- bare TiSi<sub>2</sub> (001) substrate (C54 phase), surface Si atom (bonded to 2 Si and 4 Ti, and to Si of the adsorbate; 0.1 Å above the adsorbate-free surface's top heavy atom; one of 2 alike) beside intact adsorbed SiH3, surface concentration Γ = 0.64 nm⁻²: r2SCAN+rVV10 (remark: the thin slab distorts; the surface is metastable, as it has a lower form) min. Si-Si bond distance 2.53 angstrom, largest bond length d(Si–Si) 2.56 angstrom, d<sub>min</sub>(Si–Ti) 2.54 angstrom, longest Si–Ti bond 2.97 angstrom, d(Si–Si) to the adsorbate 2.33 angstrom
- bare Si(100), with buckled dimers (p(2×2)), surface Si atom (bonded to 3 Si, and to W of the adsorbate; 0.2 Å below the adsorbate-free surface's top heavy atom; one of 2 alike) beside reacted WCl5 (split into Cl3W (on Si) and 2 × Cl (on Si)), coverage 0.85 per nm²: r2SCAN+rVV10 (remark: other products may be lower) min. Si-Si bond distance 2.35 angstrom, largest bond length d(Si–Si) 2.45 angstrom, distance from surface Si to the bonded W atom of the adsorbate 2.57 angstrom